DFT results

- orthorhombic FeCoB₂ (No. 31), strained +3.6% in shear between [001] and [100]: PBE ⟨d_NN⟩ 1.945 Å, minimum first-shell coordination distance d_min of Co 2.076 Å, longest Co–neighbour distance in the first coordination sphere 2.138 Å
- zirconium disulfide, isolated sheet, uniaxial ε = -1.5% along the shortest lattice translation: PBE ⟨d_NN⟩ 2.565 Å, z_max − z_min of the atomic positions 2.920 Å, minimum first-shell coordination distance d_min of Zr 2.565 Å, longest Zr–neighbour distance in the first coordination sphere 2.578 Å, in-plane transverse strain 0.287 %